{"formula": "Cl-doped InAs (F-43m, 5.6×10²⁰ cm⁻³, 3.12% of As sites substituted)", "case": "periodic array of neutral dopants, at the undoped r2SCAN+rVV10 lattice, site symmetry mm2, no spin-orbit coupling", "xc": "HSE06 on r²SCAN geometries", "remark": "not checked against measurements; the host is distorted throughout the cell", "doping-induced shift of the lowest sublevel of the split valence band edge [eV]": -0.097, "spectral weight w of the lowest-lying state split from the VB edge [%]": 59, "energy of the second-lowest VBM-derived level in the doped crystal relative to the undoped VBM [eV]": 0.022, "spectral weight of the second-lowest sublevel of the split valence band edge [%]": 29}
{"formula": "heavily antimony-doped GaN (P63mc, 6.25% of the nitrogen replaced, 2.7×10²¹ dopant atoms/cm³)", "case": "periodically doped with neutral impurities, r2SCAN cell parameters from before doping, excluding SOC", "xc": "DFT (r2SCAN)", "remark": "not checked against measurements; the valence band edge is ill-defined", "doping-induced shift of the lowest sublevel of the split valence band edge [eV]": -0.208, "spectral weight w of the lowest-lying state split from the VB edge [%]": 65, "energy of the second-lowest VBM-derived level in the doped crystal relative to the undoped VBM [eV]": 2.125, "spectral weight of the second-lowest sublevel of the split valence band edge [%]": 18}